Simulation summary

MgZn2P2, (11-20) film, about 8 Å thick (on the ordered crystal's own axes), with Cd for the outermost Zn by HSE06 -> electron affinity 3.6 eV
K2Na2HgAs2 (R-3m), (11-20) surface, 8.0 Å film by PBEsol -> electron affinity 2.7 eV
Hf2Zr2TiSe10 (Cm), sheet, 1 layer by r2SCAN -> electron affinity 5.3 eV
(010)-oriented orthorhombic NbAgRb2S4 surface (Fddd, No. 70), 16.9 Å thick by PBEsol -> electron affinity 3.3 eV
(11-20)-oriented trigonal Hg2Cd2SSe3 surface (P3m1, No. 156), 6.4 Å thick by HISS -> electron affinity 3.9 eV
Hf2PtSe4Te2, sheet by HSE06 (remark: doubtful) -> electron affinity 4.4 eV
(110)-oriented cubic MnK2H6 surface (Fm-3m, No. 225), 5.7 Å thick by r²SCAN+rVV10 -> electron affinity 2.4 eV
(11-20)-oriented trigonal K6O2Se surface (P-31m, No. 162), 3.4 Å thick by r2SCAN -> electron affinity 1.2 eV